Computed values

ωB97M-V//ωB97X-D3(BJ) predicts that the gas-phase dissociative ionization e⁻ + iPrNH2 → CH3CH(CH2)NH2⁺ (rearranged) + H + 2 e⁻ (parent molecule: isopropylamine) has a thermochemical threshold E_th(0 K) of 9.00 eV.
CCSD(T)//ωB97X-D3(BJ) predicts that dissociative electron capture by SI yielding S⁻ + I in the gas phase (remark: not checked against measurements) has a thermochemical threshold E_th(0 K) of 0.07 eV.
B2GP-PLYP-D3(BJ)//ωB97X-D3(BJ) predicts that the gas-phase dissociative ionization e⁻ + SnF3I → SnF2I + F⁺ + 2 e⁻ (remark: not checked against measurements) has a thermochemical threshold E_th(0 K) of 21.84 eV.
r²SCAN-D4//ωB97X-D3(BJ) gives the gas-phase dissociative ionization e⁻ + Si(OH)(OEt)2 → Si(OH)(OEt) + OEt⁺ (rearranged) + 2 e⁻ (remark: not checked against measurements) a thermochemical threshold E_th(0 K) of 9.32 eV.
CCSD(T)//ωB97X-D3(BJ) predicts that the gas-phase dissociative ionization e⁻ + P(SiH3)2 → P(SiH3)⁺ (rearranged) + SiH3 + 2 e⁻ (remark: not checked against measurements) has a thermochemical threshold E_th(0 K) of 10.94 eV.
PBE0-D3(BJ)//ωB97X-D3(BJ) predicts that the gas-phase dissociative electron attachment e⁻ + Ti(NMe2)(OH)3 → Ti(NMe2)(OH)2⁻ + OH (remark: not checked against measurements; a ground state's spin is unsure) has a thermochemical threshold E_th(0 K) of 4.50 eV.
PBE0-D3(BJ)//ωB97X-D3(BJ) predicts that the gas-phase dissociative electron attachment e⁻ + Hnacnac → CH3NHCCHC(CH3)NCH3⁻ + CH3 (parent molecule: N,N'-dimethyl-2,4-pentanediimine (enamine)) (remark: not checked against measurements) has a thermochemical threshold E_th(0 K) of 3.06 eV.
r²SCAN-D4//ωB97X-D3(BJ) predicts that the gas-phase dissociative electron attachment e⁻ + Si(OMe)3(OEt) → Si(OMe)2(OEt) + OCH3⁻ (remark: not checked against measurements) has a thermochemical threshold E_th(0 K) of 3.57 eV.
CCSD(T)//ωB97X-D3(BJ) predicts that electron-impact dissociative attachment of MoBr2(CO) gas forming MoBr(CO) and Br⁻ (remark: not checked against measurements) has a thermochemical threshold E_th(0 K) of -0.33 eV.
PBE0-D3(BJ)//ωB97X-D3(BJ) predicts that the gas-phase dissociative electron attachment e⁻ + MoH(CO)3 → Mo(CO)3⁻ + H (remark: not checked against measurements) has a thermochemical threshold E_th(0 K) of 0.38 eV.
B2GP-PLYP-D3(BJ)//ωB97X-D3(BJ) predicts that e + OsOF3 → F + OsOF2+ + 2e (dissociative ionization, gas phase) (remark: not checked against measurements) has a thermochemical threshold E_th(0 K) of 13.41 eV.
CCSD(T)//ωB97X-D3(BJ) gives the gas-phase dissociative electron attachment e⁻ + C2F3I → CF2CI + F⁻ (parent molecule: trifluoroiodoethylene) (remark: not checked against measurements) a thermochemical threshold E_th(0 K) of 1.51 eV.